Crystal, Space group, Method, Result, measured
orthorhombic SnO, "P2₁2₁2₁, no. 19", HSE06, computed Eg^dir 1.25 eV; computed energy gap including spin-orbit interaction 1.24 eV; computed lowest direct energy gap with spin–orbit effects 1.24 eV, "SnO (P4/nmm): smallest direct gap 2.5 eV, band gap 0.7 eV"
trigonal AgIrSbO₆, "P3̄1c, no. 163", HSE06, computed Eg^dir 0.45 eV, -
monoclinic Cs₂RbOsO₄, "C2, no. 5", HSE06, computed Eg^dir 1.76 eV, -
orthorhombic ordered Mg₀.₅Zn₀.₅S, "Pmn2₁, no. 31", HSE06, computed Eg^dir 3.90 eV; computed energy gap including spin-orbit interaction 3.89 eV, -